crystal, system, method, remark, net Mo growth per cycle (100 °C) [atoms/nm²], net Mo growth per cycle (200 °C) [atoms/nm²]
thermal ALD cycle MoO₂Br₂ / purge / CH₃CH(CH₃)OH / purge for Mo on Mo(110), "doses: 10 Pa for 2 s then 100 Pa for 10 s, with 5 s purges", a mean-field microkinetic model on rev-vdW-DF2 (worse than guessing on published processes), "this model missed its lab check; saturation is unsure, as dense layers rebuild the surface; no growth of Mo; that may be false, as this functional puts deposition too far uphill", 0.00, 0.00